When Cu$_{Zn}$ (site 5 of 5) in Zn$_{7}$MgSSe$_{7}$ (No. 8) (7.14% Cu doping) is calculated with r2SCAN (remark: doubtful: the moment doesn't fit the electron count, so bands are partly filled on this k-mesh), the total magnetic moment per cell is 0.840 μB and the largest single-site spin moment (m$_{max}$) is 0.298 μB.
We ran PBEsol on a neutral C vacancy in NbAlC (P4/nmm) (48-atom cell, from the pure elements) (remark: doubtful) and found that its E$_{form}$ is 0.3 eV.
When H$_{i}^{0}$ in barium bromide (BaBr$_{2}$) (No. 157) (27-atom simulation cell) is calculated with CAM-B3LYP, the calculated widest band gap in the vicinity of the Fermi level is 5.550 eV, the calculated HOMO-LUMO gap is 5.550 eV, the total magnetic moment per cell is 1 μB and the largest single-site spin moment (m$_{max}$) is 0.264 μB.
When Sb$_{Au}$ in L12-ordered CuAu$_{3}$ (substitution level 1/24) is calculated with LDA (remark: doubtful: it includes the strain energy of another functional's geometry), the substitutional energy is 0.5 eV.
When the (110) surface of cubic BiRb$_{3}$ (thickness t = 15.8 Å) is calculated with MS-PBEl, the ionization potential (IP) is 2.4 eV.
We ran PBEsol on the (11$\bar{2}$0) surface of cadmium tin sulfide (CdSnS$_{2}$) (No. 186) (thickness t = 10.2 Å) and found that its surface energy per unit area is 0.2 J m-2.
We ran HSE06 on Fe$_{Si}^{0}$ in zirconium iron aluminum silicide (Zr$_{3}$FeAl$_{3}$Si$_{2}$) (No. 157) (27-atom simulation cell) and found that its mean density of states in a window of roughly ±0.4 eV centred on E$_{F}$ is 0.307 states/eV per atom.
When the (110) surface of intermetallic MgRh$_{2}$In (No. 225) (thickness t = 6.6 Å) is calculated with PET-OMAD-S (machine-learned potential), the surface energy per unit area is 1.6 J m-2.